We ran DFT-PBEsol on Ag2HgSiS3Te [Cm, #8] and found that its lowest zone-center optical phonon frequency (negative if imaginary) is 20.57 cm^-1.

We ran hybrid DFT (HSE06) on Ta2TiGe [Cmcm] and found that its lowest zone-center optical phonon frequency (negative if imaginary) is -32.34 cm^-1.